First-principles data

We ran r2SCAN+rVV10 on non-crystalline Sn–Ga–Zn–O (24.2 at.% Sn, 6.9 at.% Ga, 5.1 at.% Zn and 63.8 at.% O) (remark: a learned potential made the glass) and found that its high-frequency dielectric constant is 4.22 and its ε$_s$ is 15.2.

We ran r2SCAN+rVV10 on amorphous Si62Mg38 oxynitride with 55% N (remark: a learned potential made the glass) and found that its high-frequency dielectric constant is 3.39 and its ε$_s$ is 9.79.

When non-crystalline In–Ga–Zn–O (25.7 at.% In, 11 at.% Ga, 4.1 at.% Zn and 59.2 at.% O) is calculated with r2SCAN+rVV10 (remark: a learned potential made the glass), the high-frequency dielectric constant is 4.26 and the ε$_s$ is 14.8.

When amorphous Si76Ca24 oxynitride with 18% N is calculated with r2SCAN+rVV10 (remark: a learned potential made the glass), the high-frequency dielectric constant is 2.74 and the ε$_s$ is 7.17.

When amorphous Si83La17 oxynitride with 47% N is calculated with r2SCAN+rVV10 (remark: a learned potential made the glass), the high-frequency dielectric constant is 3.45 and the ε$_s$ is 9.99.

When non-crystalline Ti–Ta–Nb–Si–O (16.5 at.% Ti, 9.4 at.% Ta, 3.4 at.% Nb, 1.9 at.% Si and 68.8 at.% O) is calculated with r2SCAN+rVV10 (remark: a learned potential made the glass), the high-frequency dielectric constant is 4.91 and the ε$_s$ is 23.2.

When non-crystalline Hf–O–N (37.4 at.% Hf, 38.2 at.% O and 24.4 at.% N) is calculated with r2SCAN+rVV10 (remark: a learned potential made the glass), the high-frequency dielectric constant is 5.69 and the ε$_s$ is 26.0.

When amorphous B56Ca38Al6 oxide is calculated with r2SCAN+rVV10 (remark: a learned potential made the glass), the high-frequency dielectric constant is 2.70 and the ε$_s$ is 8.79.

We ran r2SCAN+rVV10 on non-crystalline Hf–Zr–Ta–Al–O (15.6 at.% Hf, 9.3 at.% Zr, 4.3 at.% Ta, 4 at.% Al and 66.7 at.% O) (remark: a learned potential made the glass) and found that its high-frequency dielectric constant is 4.33 and its ε$_s$ is 19.9.

We ran r2SCAN+rVV10 on non-crystalline Si–O–N (41.6 at.% Si, 8.8 at.% O and 49.6 at.% N) (remark: a learned potential made the glass) and found that its high-frequency dielectric constant is 3.89 and its ε$_s$ is 8.13.

We ran r2SCAN+rVV10 on amorphous Sn78Ge22 oxide (remark: a learned potential made the glass) and found that its high-frequency dielectric constant is 4.15 and its ε$_s$ is 15.4.

We ran r2SCAN+rVV10 on non-crystalline Si–B–O–N (27.5 at.% Si, 12.9 at.% B, 29.8 at.% O and 29.8 at.% N) (remark: a learned potential made the glass) and found that its high-frequency dielectric constant is 2.95 and its ε$_s$ is 5.45.